compound; space group; case; expt.; functional; remark; result
lime (CaO); -; (110) facet, 5.1 Å thick film; CaO (Fm-3m): electron affinity = 0.8 eV (approximate); HSE06@PBE; -; electron affinity (EA) 1.67 eV
rutile TiO₂; -; titanium-site hafnium, substitution level 1/8; -; DFT-PBE; doubtful; substitution energy E_sub -1.33 eV
ScTaB₂(100) surface; Pmn2₁; 4.7 Å thick film; -; DFT-PBE; -; electron work function 3.26 eV
HfZr₄O₁₀; I4/m; hafnium-site niobium, substitution level 1/4; -; WC; -; "total magnetic moment per cell 1 μB; maximum site-projected spin moment 0.788 μB"
orthorhombic MgSiN₂(010) surface; -; 13.0 Å thick film; -; DFT-PBE; -; ionisation energy 5.47 eV
In₄P₃As; Amm2; neutral indium-on-phosphorus antisite (site 2 of 2), 32-atom cell, μi = μi(pure element); -; DFT-PBEsol; -; defect formation energy 2.27 eV
SiGe₃O₈; P4̄m2; -; -; MACE-MPA-0 (machine-learned potential); -; E_form -2.00 eV per atom
MgBe₄Au₃; R3; neutral vacant gold site, 32-atom cell, μi = μi(pure element); -; DFT-PBE; doubtful: a reported test of magnetic order or of stability may not show what is said of it; defect formation energy 1.22 eV
Cu₂Al₃(0001) surface; P3̄m1; 20.0 Å thick film; -; DFT-PBEsol; -; DOS within ~0.2 eV of EF 0.302 states/eV per atom
CuZnS4; P21/c; (001) surface, 5.9 Å film; -; DFT-PBE; -; DOS within ~0.2 eV of EF 0.332 states/eV per atom
Sr4Nb2TiPbO12; P4/mmm; -; -; MS2; -; DOS within ~0.4 eV of EF 0.135 states/eV per atom
GaAl5P6; C222; -; -; DFT-PBE; -; "lattice parameter along the a axis 5.509 Å; b lattice parameter 16.50 Å; unit-cell parameter c 5.509 Å"
GaAlAs₂(100) surface; Pmn2₁; 12.2 Å thick film; -; DFT (LDA); doubtful: it includes the strain energy of another functional's geometry; surface energy 0.85 J/m^2
BN; P6̄m2; 2D slab, 1L; -; PBE0; -; ionisation energy 7.00 eV
SrAl4; I4/mmm; Zr substituting for Sr, 1 in 5; -; optB88-vdW; -; DOS within ~0.4 eV of EF 0.433 states/eV per atom
Bi₂O₂Se(100) surface; I4/mmm; 3.9 Å thick film; -; DFT-PBEsol; -; electron affinity (EA) 3.50 eV
ZrTiS₄; P3̄m1; neutral native sulfur interstitial, 24 atoms/cell; -; PBE+D3(BJ); -; calculated electronic gap between occupied and empty levels 0.000 eV
InGaAl₂Sb₄; I4̄2m; -; -; DFT-PBE; -; "Vickers hardness HV from an empirical formula 4.025 GPa; polycrystalline P-wave velocity 4.120 km/s; polycrystalline shear wave velocity 2.356 km/s; Debye temperature from elastic wave velocities 247.1 K"
IrCoSi₂; -; thin (001)-oriented layer, thickness ≈ 9 Å, Ru substituted for the outermost Ir; -; DFT-PBE; -; DOS within ~0.2 eV of EF 0.509 states/eV per atom
AlP; -; 2D slab; -; SCAN; -; ionisation energy 5.56 eV
PtNi2; Immm; (001) surface, 7.7 Å film; -; PET-OMat-S (machine-learned potential); -; surface energy 2.05 J/m^2
MgCd₂S₂Se; P3m1; -; -; DFT-PBE; -; "lattice parameter along the a axis 4.205 Å; unit-cell parameter c 20.57 Å"
SrCaH4; Pmn21; (100) surface, 9.3 Å film; -; DFT-PBEsol; -; electron affinity (EA) 1.28 eV
LaPrZn₆Si₄; P6/mmm; -; -; DFT-PBEsol; -; volume per atom 17.3 Å³ per atom